First-principles data

Compound  Space group  System  Method  Remark  Result
clean (0001) surface of ruthenium  -  reaction HfCp(NMe2)3 → Hf(C5H5)(NMe2)2* + NMe2* (HfCp(NMe2)3 = (cyclopentadienyl)tris(dimethylamido)hafnium) at a full inhibitor layer of C6H6 (bound by C6H6 → C6H6*; 2.5 per nm²), lateral cell area: 1.57 nm²  optB88-vdW//r2SCAN+rVV10  not checked against measurements; includes a rearrangement of the surface; the inhibitors move aside, over an unknown barrier  saddle-point energy relative to the isolated reactants 1.45 eV; activation energy from the adsorbed state 2.41 eV; TS energy on the inhibited surface relative to that on the uninhibited surface, each at its best site 3.16 eV
Ir(EtCp)(cod) adsorbed on Ir(111) precovered with 7.4 O per nm²  -  1.61 nm² cell, cod: 1,5-cyclooctadiene  r2SCAN+rVV10//rev-vdW-DF2  the same calculation in rev-vdW-DF2 missed its lab check on clean surfaces; includes a transfer of charge that depends on the cell, and is probably overstated  surface binding energy of the adsorbate, Eb (negative if bound) -1.62 eV
single Ru adatom on Co(0001) with 0.25 ML Bi substituted into the top layer  -  -  RPBE  the adatom is metastable, as it's lower once it enters or rearranges the surface; the added element's arrangement is assumed  place-exchange energy with a surface atom -1.756 eV
clean (111) surface of copper  -  reaction SiMe2(nBu)(NMe2) → C8H20NSi* + H* (by C-H scission; SiMe2(nBu)(NMe2) = butyl(dimethylamino)dimethylsilane), at a gas pressure of 10 Pa, in a 1.48 nm² simulation cell  transition-state theory on rev-vdW-DF2//r2SCAN+rVV10  this method missed its lab check on sticking probabilities; a lower path may exist  Arrhenius activation energy at 250 °C, relative to the adsorbed state 1.13 eV; log10 k_fwd (k_fwd in s⁻¹, adsorbed reactant) at 250 °C 1.1; log10(k_−1/s⁻¹) for the reverse step at 250 °C 6.1; lg of the reactive collision probability at the surface at 250 °C -9.6
alpha-quartz silica  -  hydrogen interstitial neighboring gallium at the silicon position (H_i–Ga_Si), total magnetic moment 1 μB for q = -1 and 0 μB for q = -2, metastable configuration at q = -1  r²SCAN  one charge is never the lowest (negative U); the pair isn't bound at some charges; one vibration describes it poorly; such barriers missed their lab check, and real ones can be far lower  classical e⁻ capture barrier (CCD curve crossing, q_initial = -1) 0.12 eV; Marcus barrier height for electron trapping at the defect with charge -1 0.04 eV; Marcus activation energy for hole capture by the defect in charge state -2 0.65 eV
oxygen vacancy near the a-SiO2/a-InGaZnO4 interface (model 2)  -  5.2 Å from interface 1 in a-InGaZnO4, coordinated by 1 Ga, 1 In and 2 Zn  HSE  one site in one model; one charge is only metastable; the glass itself may hold the carrier; a nearby site is lower; a lower state of another sort isn't counted; not converged with the cell's size; a lower structure may be missing; this method missed its lab check  (+2/+1) charge transition level above the a-InGaZnO4 VBM 3.09 eV; energy from the +2/+1 transition level up to the amorphous InGaZnO4 CBM -0.47 eV; (+2/+1) charge transition level above the a-SiO2 VBM 4.54 eV; energy from the +2/+1 transition level up to the amorphous SiO2 CBM 2.93 eV
single W atom adsorbed on the pristine β-Si3N4(0001) surface  -  prior to any reaction with the substrate  r2SCAN+rVV10  this method missed its lab check; the surface is metastable, as it has a lower form  binding energy relative to the free atom (positive = bound) 6.69 eV
InGaZnO4  P2/m  S on O's site, Ga and Zn ordered in rows, charge +1, spin 1/2, on the O site with 2 Ga and 2 Zn at a mean 2.03 Å, about Cs symmetry, nucleus: O with 1 Ga at 1.87 Å and 2 Zn at 1.99 to 2.00 Å, 2.78 Å from the atom with the most spin, mean of 2 alike  PBEsol on HSE06 geometries  this charge is never the stable one  ¹⁷O isotropic hyperfine coupling constant -20.5 MHz; ¹⁷O axial hyperfine parameter b with A∥ = a + 2b -14.0 MHz; ¹⁷O quadrupolar coupling constant CQ 3.54 MHz; local spin population from Voronoi analysis 0.087 electrons
charge-compensated wurtzite Ga0.75Sc0.25N with 2.08% of the cation sites and 2.08% of the N sites vacant  -  relaxed lattice parameters and positions (zero stress), one Ga35Sc12N47 SQS, no configurational averaging  GGA-PBEsol  not checked against measurements  ε⊥^S (static, E ⊥ c) 11.10; εzz (static, z ∥ c) at constant strain 13.42
gaseous SiCl3(NSi2H6)  -  name: trichloro(disilylamino)silane  ωB97M-V//ωB97X-D3(BJ)  -  N 2p character of the orbital vacated on vertical ionization 61 %; H 1s character of the orbital vacated on vertical ionization 24 %; Cl 3p character of the orbital vacated on vertical ionization 10 %; RMS radius of the orbital vacated by vertical ionization 2.0 Å
diffusion of the interstitial O along the Σ5 (310)[001] symmetric tilt grain boundary in CsCl-type IrAl  -  -  r²SCAN  not checked against measurements  [001] migration barrier 0.93 eV; [1-30] migration barrier 3.69 eV; lowest-direction migration energy relative to bulk 0.67 eV; migration barrier in the easiest direction minus the bulk's, plus the segregation energy -2.55 eV
elementary step CH2CHCH2* + O* → CH2CHCH* + OH* on Mo(110)  -  -  rev-vdW-DF2  not checked against measurements  reaction energy at infinite separation of the adsorbed species 0.74 eV
amorphous InGaZnO_x (In/Ga/Zn molar ratio 1/3/2)  -  Ga atom (bonded to 5 O; 3.05 Å from the defect) at interstitial H (charge -1; as a hydroxyl; nearest metals Zn at 2.4 Å, In at 2.7 Å, In at 2.8 Å, Ga at 2.8 Å and Ga at 3.0 Å)  LAK on r2SCAN geometries  such values missed their lab check; a learned potential made the glass; it may ionize in a larger cell; metals trap two of the electrons, and in HSE06 such forms are almost never as stable as charge +1  ⁷¹Ga quadrupolar coupling constant C_Q 19.2 MHz
CaTiO3 perovskite containing 1 calcium vacancy and 1 oxygen vacancy per 8 formula units  -  stress-free P1 cell, most stable ordering found, pseudocubic frame with a ≤ b ≤ c  GGA-PBEsol  the same calculation in PBEsol on the r2SCAN+rVV10 structure missed its lab check; functionals give different space groups  a-axis high-frequency permittivity ε∞ 5.80; optical dielectric constant along the b axis 5.75; c-axis electronic dielectric constant 5.58
the gas-phase ligand exchange TiBr4 + SiH2Cl2 → TiHBr3 + SiHBrCl2  -  -  transition-state theory with Eckart tunneling on ωB97M-V//ωB97X-D3(BJ)  not checked against measurements; part of the path wasn't followed, so the barrier may be higher  log₁₀ reaction probability per collision (100 °C, high-pressure limit) -21.1; log₁₀ reaction probability per collision (200 °C, high-pressure limit) -17.7; log₁₀ reaction probability per collision (300 °C, high-pressure limit) -15.6; log₁₀ reaction probability per collision (400 °C, high-pressure limit) -14.0
Nb:ZrO2, tetragonal P42/nmc, 12.5% cation-site substitution with 3.12% cation-site vacancies as charge compensation  -  relaxed lattice parameters and positions (zero stress), one Zr27Nb4O64 SQS, no configurational averaging  r²SCAN  not checked against measurements; the tetragonal cell is distorted, and is tetragonal only on average  direction-averaged optical permittivity 5.16
sp²-bonded amorphous BN  -  one H2 molecule  r2SCAN+rVV10  not checked against measurements; the glass is a bond-switching model; for the intact gas, which may also react with the glass  median lowest-site insertion energy E_ins (5 cells, free-gas reference, negative = bound) -0.16 eV; zero-point-corrected solution energy at the lowest-energy site (gas-phase reference, negative when bound, median over 5 cells) -0.11 eV
pristine tungsten (110) substrate  -  surface W atom (bonded to 10 W, and to O, C and W of the adsorbate; 0.2 Å above the adsorbate-free surface's top heavy atom) beside the adsorbed product of the step W(CO)6 → W(CO)5* + CO*, surface coverage 0.88 nm⁻²  r2SCAN on r2SCAN+rVV10 geometries  the product may have lower forms  Q_Bader of W (ground state) 0.29 e; Bader atomic charge q(W) in the core-hole final state, hole charge counted -0.27 e
single Al adatom on free-standing monolayer h-BN with an H-terminated six-atom ring vacancy (6 rim atoms, one H each)  -  adsorbed state, relaxed  r2SCAN+rVV10  this method missed its lab check  atom-to-midplane distance of the sheet 2.09 Å
N vacancy near the interface of a Si3N4 layer on the polar faces of GaN  -  6.0 Å into the GaN from interface 2, the N face, (000-1), of GaN against Si3N4, total charge +2, reaction: H in the N vacancy → the vacancy + H on a nearby anion  r²SCAN  one path at one site in one model; not checked against measurements  Ea (forward) 2.28 eV
boron carbide  Cm, monoclinic  nitrogen at the carbon position (NC), 2a site, CN = 4 (B), d_avg = 1.56 Å  G0W0@r2SCAN + r2SCAN relaxation energies  the host's gap may be too narrow; not converged with the cell's size; not checked against measurements  transition level (1+/1−) above Ev 2.79 eV
the gas-phase ion-pair formation e⁻ + SiI(NMe2) → Si(NMe2)⁺ + I⁻ + e⁻  -  -  B2GP-PLYP-D3(BJ)//ωB97X-D3(BJ)  not checked against measurements  thermochemical onset at 0 K 6.45 eV
wurtzite ZnO, 180° domain wall, (10-10) wall plane  -  IDB* zigzag inversion domain boundary, -2% biaxial strain perpendicular to the c axis  r²SCAN  not checked against measurements  EDW 190.5 mJ/m²; ΔE‡ for a one-step displacement of the whole domain wall, per wall area 308.5 mJ/m²; ΔP across the domain wall 186.8 μC cm⁻²
alpha-Al2O3  R-3c  Rh on Al's site, neutral  HSE  -  smallest eigenvalue of the on-site force-constant matrix of Rh 41.7 eV/Å²; on-site force constant of Rh along the intermediate principal axis 44.0 eV/Å²; Rh self-force constant along the stiffest principal axis 44.0 eV/Å²